Simulation summary

a-SiO2 (4.1 OH/nm²), reaction O-[C8H11O2Si]* + MoO2Cl2 → O-MoOCl2(O[C8H11O2Si])* at a full inhibitor layer of trimethoxy(phenyl)silane (bound by SiPh(OMe)3 + H* → SiC8H11O2* + CH4O; 2.1 per nm²), less one molecule per cell,, 1.45 nm² periodic slab model | r2SCAN+rVV10 (remark: not checked against measurements; one patch of a glass that a learned potential made; the reference layer relaxed to a lower form; the slab has a lower form) | transition-state energy (relative to the separated reactants) 0.81 eV | activation barrier (from the adsorbed state) 1.77 eV | reaction energy (from the separated reactants to the adsorbed products) -0.19 eV